Q: What does N12 give for YCuMnGe₂ [I4̄m2]?
A: The electronic density of states near the Fermi level (within about 0.2 eV) is 0.598 states/eV per atom, the spin polarization near the Fermi level is -14.60 % and the largest single-site spin moment (m_max) is 2.589 μB.

Task: estimate the r²SCAN50 result for hexagonal perovskite Ba₅Ta₄O₁₅ (+1.6% axial strain along [11̄00] at fixed cross-section).
Answer: calculated minimum direct energy gap 7.930 eV, strain energy Es 3.027 meV atom⁻¹ and longitudinal stress in uniaxial tension (+) or compression (−) 4.225 GPa

Task: estimate the HSE12 result for CaGa₂TiO₆ [R3].
Answer: calculated minimum direct energy gap 5.555 eV

Task: estimate the r²SCAN result for Ba₂CuAuO₄ [P4/mmm] (under biaxial strain of -2% in the (100) plane).
Answer: softest optical mode frequency at q = 0 (negative if unstable) 73.21 cm^-1

Task: estimate the LDA result for BaIn₂O₄ [Fd3̄m] (remark: doubtful).
Answer: hole effective mass mh* harmonically averaged over directions 4.173 m₀

Task: estimate the LDA result for Ga2Al2PBi3 [P3m1].
Answer: average volume per atom 28.1 Å³ per atom

Task: estimate the PET-OMat-S (machine-learned potential) result for Ge₃Si₁₁ [I4̄m2].
Answer: average volume per atom 21.0 Å³ per atom

Q: What does GGA-PBEsol give for fcc gold (uniaxial strain ε = +3% along [110])?
A: The λe-ph is 0.174 and the electron MFP at room temperature is 35.42 nm.
Experiment gives unstrained Au (Fm-3m) an electron–phonon coupling constant of 0.13 (femtosecond pump-probe reflectivity).

Task: estimate the GGA-PBEsol result for Mg₄RhAg [P4/mmm] (at a pressure of 1.5 GPa).
Answer: electronic density of states near the Fermi level (within about 0.2 eV) 0.280 states/eV per atom

Q: What does PET-MAD-S 1.6 (machine-learned potential) give for Hf₅Al [Cmmm]?
A: The average volume per atom is 21.0 Å³ per atom.

Task: estimate the TM result for BeHg₃S₂Se₂ [Fmm2] (under biaxial strain of +2% in the (001) plane).
Answer: average volume per atom 24.0 Å³ per atom

Task: estimate the r²SCAN+D3(BJ)-ATM result for CsIrS₂ [R3m].
Answer: calculated minimum direct energy gap 1.710 eV

Q: What does r²SCAN give for V4WC4 [I4/m]?
A: The calculated bandgap energy is 0.00 eV.

Q: What does r²SCAN give for ordered Cd₀.₂Hg₀.₄Zn₀.₄Te [R3m]?
A: The me* is 0.04 m₀.

Task: estimate the r²SCAN result for Cd4As3P5 [P2].
Answer: compression modulus 50 GPa

Q: What does LDA give for PdInSn [F-43m]?
A: The formation energy is -0.42 eV/atom.

Q: What does HSE give for Hf₂Si (dihafnium silicide) [P6₃/mmc] (remark: doubtful: it includes the strain energy of another functional's geometry)?
A: The formation energy is -0.48 eV/atom.
When Hf2Si (I4/mcm) is measured, the formation enthalpy is -190 kJ/mol, or -0.65 eV/atom (298 K).

Task: estimate the r²SCAN result for BaNiPF [P4/nmm] (under biaxial strain of -0.8% in the (001) plane).
Answer: electronic density of states near the Fermi level (within about 0.2 eV) 0.384 states/eV per atom, strain energy Es 0.603 meV atom⁻¹ and half-trace of the in-plane stress tensor (compression negative) -0.823 GPa

Task: estimate the HSE06+D3 result for Br₂ICl [C2/m] (under biaxial strain of +3% in the (001) plane) (remark: doubtful: two programs disagree under rVV10).
Answer: softest optical mode frequency at q = 0 (negative if unstable) -87.00 cm^-1

Task: estimate the PET-MAD-S 1.6 (machine-learned potential) result for ordered InP₀.₂As₀.₄Sb₀.₄ [R3m].
Answer: compression modulus 51 GPa

Q: What does LDA give for ordered In₀.₄Ga₀.₆N [Imm2]?
A: The me* is 0.08 m₀.

Task: estimate the PET-OMat-S (machine-learned potential) result for TaWSiC₃ [P3m1].
Answer: elastic stiffness c44 34.07 GPa, Poisson's ratio νH in the Hill approximation 0.362, longitudinal wave velocity of the polycrystalline aggregate 5.560 km/s, S-wave velocity of the polycrystalline material 2.583 km/s and θD from elastic constants 372.5 K

Task: estimate the GGA-PBEsol result for TiSi3C4 [Amm2] (+1.5% uniaxial strain along [010]).
Answer: average volume per atom 11.0 Å³ per atom

Q: What does r²SCAN+D3(BJ) give for Ba₂CaCl₆ [P6̄2m]?
A: The formation energy is -2.94 eV/atom.